Computed values

YScAgCu (space group F-43m), (110) surface, 9.7 Å film / rev-vdW-DF2 (remark: doubtful: it includes the strain energy of another functional's geometry) / surface energy 1.23 J/m²
Mg3Zn3Ga2 (space group Cmcm), (110) surface, 7.7 Å film / DFT-r2SCAN (remark: doubtful: the cell, or its vacuum, may be too small for this result) / surface energy 0.76 J/m²
TaCo2Al5 (space group I4/mmm, No. 139), (100) surface plane, d_slab = 5.8 Å / DFT-r2SCAN / surface energy 2.19 J/m²
2H delafossite copper aluminum oxide, (10-10) surface plane, d_slab = 4.9 Å / DFT-HSE06 / surface energy 0.88 J/m²
YScGa (space group P4/nmm), (100) surface, 8.5 Å film / HSEsol (remark: doubtful: it includes the strain energy of another functional's geometry) / surface energy 1.31 J/m²
RhIn2 (space group Fm-3m), (311) surface, 11.4 Å film / DFT-HSE06 (remark: doubtful: it includes the strain energy of another functional's geometry) / surface energy 1.22 J/m²
BeP2 (beryllium diphosphide) (space group P41212, No. 92), (001) surface plane, d_slab = 4.2 Å / HSEsol (remark: doubtful: it includes the strain energy of another functional's geometry) / surface energy 0.89 J/m²
YB6 (yttrium hexaboride) (space group Pm-3m, No. 221), (110) surface plane, d_slab = 5.8 Å / r²SCAN+SOC (remark: doubtful: it includes the strain energy of another functional's geometry) / surface energy 2.88 J/m²
TaAsO5 (space group P4/n, No. 85), (100) surface plane, d_slab = 6.6 Å / DFT-HSE06 / surface energy 1.01 J/m²
WPt5 (space group R32, No. 155), (10-10) surface plane, d_slab = 4.2 Å / PET-MAD-S 1.6 (machine-learned potential) / surface energy 2.24 J/m²
ZrAu (space group P4/mmm), (101) surface, 9.8 Å film / MACE-MPA-0 (machine-learned potential) / surface energy 1.29 J/m²
SrPtGe (space group P213), (001) surface, 13.2 Å film / HISS (remark: doubtful: it includes the strain energy of another functional's geometry) / surface energy 1.11 J/m²
YScO3 (yttrium scandate) (space group Pnma, No. 62), (001) surface plane, d_slab = 5.4 Å / SevenNet-l3i5 (machine-learned potential) / surface energy 1.28 J/m²
Pd5Sn (space group R32, No. 155), (10-10) surface plane, d_slab = 6.9 Å / DFT-HSE06 (remark: doubtful: it includes the strain energy of another functional's geometry) / surface energy 1.48 J/m²
Heusler NbNi2Sn, (110) surface plane, d_slab = 10.8 Å / DFT-r2SCAN / surface energy 1.46 J/m²
Ge6SiC (space group Cm, No. 8), (010) surface plane, d_slab = 9.4 Å / HISS (remark: doubtful: it includes the strain energy of another functional's geometry) / surface energy 0.91 J/m²
SrAu2AgZn2 (space group P-3m1, No. 164), (11-20) surface plane, d_slab = 6.7 Å / r²SCAN+D4 / surface energy 1.01 J/m²
AuGaS2 (space group R-3m, No. 166), (11-20) surface plane, d_slab = 7.2 Å / DFT-PBEsol / surface energy 0.23 J/m²
Mg3La3IrPd2 (space group P-62m, No. 189), (10-10) surface plane, d_slab = 13.0 Å / PET-OMat-S (machine-learned potential) / surface energy 0.81 J/m²
ordered Hf0.5Zr0.375Ti0.125 (space group Pmn21, No. 31), (010) surface plane, d_slab = 12.6 Å / DFT-HSE06 (remark: doubtful: it includes the strain energy of another functional's geometry) / surface energy 1.94 J/m²
Sc8Ta (space group I4/mmm), (001) surface, 9.0 Å film / r²SCAN+SOC / surface energy 1.24 J/m²
ZrMoN2 (space group P31m, No. 157), (10-10) surface plane, d_slab = 6.0 Å / DFT-r2SCAN / surface energy 3.11 J/m²
AgInS2 (silver indium sulfide) (space group Pna21, No. 33), (100) surface plane, d_slab = 3.5 Å / DFT-HSE06 / surface energy 0.30 J/m²
Ta3Ni4 (space group I4/mmm, No. 139), (100) surface plane, d_slab = 4.7 Å / r²SCAN+rVV10 (remark: doubtful: it includes the strain energy of another functional's geometry) / surface energy 3.46 J/m²
CdZn2Se2Te (space group P3m1, No. 156), (11-20) surface plane, d_slab = 8.4 Å / SCAN+rVV10 (remark: doubtful: it includes the strain energy of another functional's geometry) / surface energy 0.40 J/m²
ScAgGa (space group Immm, No. 71), (100) surface plane, d_slab = 8.9 Å / BEEF-vdW (remark: doubtful: it includes the strain energy of another functional's geometry) / surface energy 1.18 J/m²
BaRhIrSn2 (space group P4/nmm, No. 129), (100) surface plane, d_slab = 9.2 Å / DFT-HSE06 (remark: doubtful: it includes the strain energy of another functional's geometry) / surface energy 0.90 J/m²
GdAu2Si2 (space group I4/mmm, No. 139), (100) surface plane, d_slab = 4.2 Å / HSE12s (remark: doubtful: it includes the strain energy of another functional's geometry) / surface energy 1.20 J/m²
KIrS2 (space group P-3m1), (11-20) surface, 11.0 Å film / PET-MAD-S 1.6 (machine-learned potential) / surface energy 0.94 J/m²
BaRh2Zn2 (space group I4/mmm, No. 139), (100) surface plane, d_slab = 6.7 Å / DFT-PBEsol / surface energy 1.15 J/m²
Ni2PtF8 (space group C2/m, No. 12), (001) surface plane, d_slab = 8.3 Å / LDA+U (remark: not the ground state; doubtful: it includes the strain energy of another functional's geometry) / surface energy 0.47 J/m²
PtBi2 (platinum dibismuthide) (space group Pnnm, No. 58), (010) surface plane, d_slab = 10.2 Å / r²SCAN+SOC (remark: doubtful: it includes the strain energy of another functional's geometry) / surface energy 0.62 J/m²